According to DFT (LDA), Zn6SeS2Te3 (P31m, No. 157) has an atomic volume of 23.8 Å3/atom.
According to DFT-PBEsol, Pb3Ge2Sn (P3m1) has a density of states N(E) averaged over approximately E_F ± 0.2 eV of 0.199 states/eV per atom.